DFT results

Q: What does r2SCAN give for the (1 2 0) facet of orthorhombic CdSnN₂ (No. 33)?
A: The E_vac − E_VBM is 4.7 eV.

Task: estimate the r²SCAN+rVV10 result for the (01-12) facet of trigonal KAgSc₂O₄ (No. 164).
Answer: E_vac − E_VBM 4.3 eV

Q: What does r2SCAN give for the (11-20) facet of rhombohedral GaAl₃Ge₂SbAs₃ (No. 160)?
A: The E_vac − E_VBM is 5.1 eV.

Q: What does r2SCAN give for the (100) surface of BaCaSiO4 (Pnma)?
A: The E_vac − E_VBM is 3.7 eV.

Task: estimate the r²SCAN+rVV10 result for the (11-20) facet of trigonal Ga₄Al₂SbAs₅ (No. 156).
Answer: E_vac − E_VBM 5.0 eV

Q: What does r²SCAN+rVV10 give for the (0 0 1) facet of tetragonal HfOSe (No. 129)?
A: The E_vac − E_VBM is 6.6 eV.

Q: What does r2SCAN give for the (0 0 1) facet of triclinic Zn₂P₂S₆ (No. 2)?
A: The E_vac − E_VBM is 6.6 eV.

Task: estimate the r²SCAN+rVV10 result for the (110) surface of SiO2 (Cmc21).
Answer: E_vac − E_VBM 7.5 eV
When SiO2 (amorphous) is measured, the ionisation energy is 9.4 eV.

Q: What does r2SCAN give for the (1 0 0) facet of orthorhombic GdWN₃ (No. 33)?
A: The E_vac − E_VBM is 5.4 eV.

Q: What does r²SCAN+rVV10 give for the (1 0 0) facet of tetragonal RbCdBrCl₂ (No. 127)?
A: The E_vac − E_VBM is 7.2 eV.

Q: What does r2SCAN give for the (1 0 1) facet of monoclinic SrAs₂O₄ (No. 14)?
A: The E_vac − E_VBM is 5.7 eV.

Task: estimate the r2SCAN result for the (001) surface of TlSrPb3V3O12 (P-1).
Answer: E_vac − E_VBM 6.0 eV

Q: What does r2SCAN give for the (1 1 1) facet of cubic RbY₃F₁₀ (No. 225)?
A: The E_vac − E_VBM is 8.7 eV.

Task: estimate the r2SCAN result for the (1 1 0) facet of monoclinic NaBTeO₅ (No. 15).
Answer: E_vac − E_VBM 6.3 eV

Task: estimate the r²SCAN+rVV10 result for the (10-10) facet of hexagonal AlWO₃(OH)₃ (No. 173).
Answer: E_vac − E_VBM 8.2 eV

Q: What does r2SCAN give for the (0 0 1) facet of orthorhombic W₂SeS₃ (No. 62)?
A: The E_vac − E_VBM is 5.5 eV.

Q: What does r2SCAN give for the (31-1) surface of Hf2ZrO6 (P21/c)?
A: The E_vac − E_VBM is 6.8 eV.

Task: estimate the r2SCAN result for the (0 0 1) facet of tetragonal Ba₃Lu₂O₆ (No. 139).
Answer: E_vac − E_VBM 4.2 eV

Task: estimate the r²SCAN+rVV10 result for the (001) surface of Cu2MgSiTe4 (I-42m).
Answer: E_vac − E_VBM 4.9 eV

Task: estimate the r2SCAN result for the (0 1 1) facet of orthorhombic perovskite CaHfO₃.
Answer: E_vac − E_VBM 6.0 eV

Task: estimate the r2SCAN result for the (0 1 0) facet of orthorhombic InAl₂N₃ (No. 36).
Answer: E_vac − E_VBM 5.5 eV

Task: estimate the r²SCAN+U+rVV10 result for the (021) surface of CuCrO4 (Pnma).
Answer: E_vac − E_VBM 8.0 eV

Q: What does r2SCAN give for the (1 1 0) facet of tetragonal K₂PdSi₅S₁₂ (No. 140)?
A: The E_vac − E_VBM is 5.0 eV.

Task: estimate the r2SCAN result for the (0001) facet of rosiaite-type SrSb₂O₆.
Answer: E_vac − E_VBM 5.0 eV

Q: What does r²SCAN+rVV10 give for the (11-20) facet of hexagonal KNbTe₂ (No. 194)?
A: The E_vac − E_VBM is 3.7 eV.

Task: estimate the r2SCAN result for the (11-24) facet of B8 BaO.
Answer: E_vac − E_VBM 3.1 eV
As measured, BaO (Fm-3m) has an ionisation energy of 5 eV (photoemission threshold).

Q: What does r2SCAN give for the (1 1 -2) facet of monoclinic double perovskite Sr₂CaMoO₆?
A: The E_vac − E_VBM is 5.5 eV.

Q: What does r2SCAN give for the (1 0 1) facet of orthorhombic In₃BO₆ (No. 62)?
A: The E_vac − E_VBM is 6.9 eV.

Q: What does r²SCAN+rVV10 give for the (0 1 1) facet of monoclinic LaGaTe₂ (No. 11)?
A: The E_vac − E_VBM is 4.8 eV.

Q: What does r²SCAN+rVV10 give for the (10-14) surface of CaMgSe2 (R-3m)?
A: The E_vac − E_VBM is 5.2 eV.

Task: estimate the r²SCAN+rVV10 result for the (102) surface of MgIn2SiP4 (I-42m).
Answer: E_vac − E_VBM 5.6 eV

Task: estimate the r2SCAN result for the (10-10) surface of CaSe (P63/mmc).
Answer: E_vac − E_VBM 4.1 eV